Computed values

crystal	space group	system	functional	calculated bandgap [eV]
TiW2CrN4	P3m1	-3.6% biaxial strain in the (0001) plane, other dimensions held	optPBE-vdW	0.00
Zr6CuSn	Pm-3	-	WC	0.00